First-principles data

[r2SCAN ΔSCF] a-InGaZnO4 cooled at a rate of 270 × 10¹² K/s, In atom (neighbours O at 2.06, 2.19, 2.27, 2.38 and 2.54 Å; H at 1.75 Å; nearest metal Zn at 3.09 Å; 1.75 Å from the defect) at interstitial H (charge -1; as H on metal; nearest metals In at 1.8 Å, Zn at 2.0 Å, Zn at 2.5 Å, Ga at 3.2 Å and Zn at 3.2 Å) (remark: not checked against measurements; a learned potential made the glass; usually not the lowest form at this charge; includes a lasting rearrangement of the glass; without the cell's charged background, about 0.2 eV higher per unit of positive charge): In 3d binding energy relative to the average for indium in the defect-free film = -0.04 eV